First-principles data

crystal, space group, functional, remark, result
VRe₈, I4/mmm, DFT-PBEsol, without LO-TO splitting, highest zone-center phonon frequency 242 cm-1
ZrMoSe₄, P2/m, vdW-DF, doubtful: it includes the strain energy of another functional's geometry, formation energy -0.8 eV/atom
Sc₂GeSe, P3m1, DFT-PBEsol, -, volume 20 Å³/atom
CaLi₄P₂, R3̄m, DFT (r2SCAN), -, mean electron effective mass 0.45 m_e